Computed values

| compound | space group | case | experiment | theory | result |
|---|---|---|---|---|---|
| wurtzite aluminum nitride(10-10) | - | 5.4 Å thin film | AlN (wurtzite, P63mc): electron affinity = 1.9 eV (298 K) | SCAN | CBM depth below vacuum 2.91 eV |
| ordered Si2.5Ge0.5N4 | Pm | - | - | PBE | unit-cell parameter a 7.718 Å; b lattice parameter 2.955 Å; unit cell dimension c 7.741 Å |
| SnGeBi4Te8 | C2/m | - | - | rev-vdW-DF2 | average interlayer distance d 13.87 Å |
| MgCdZnO3(11-20) | P3m1 | 4.6 Å thin film | - | PBEsol | computed smallest valence-to-conduction band gap at the same k-point 1.191 eV |